Calculated properties

r2SCAN predicts that TaMnCoAl (space group F-43m) has a mean electron mass of 1.09 electron masses.
PBEsol gives monoclinic Ca4H6BrCl (space group C2/m) (uniaxial [010] strain of -1.5%) (remark: doubtful) a mean electron mass of 0.57 electron masses.
r2SCAN gives cubic ZnKRbTe (space group F-43m) (lattice fixed to that of RbKHgTe) a mean electron mass of 0.42 electron masses.
HSE06+D3(BJ) gives triclinic CH8N4O4S (space group P-1) (remark: doubtful) a mean electron mass of 5.23 electron masses.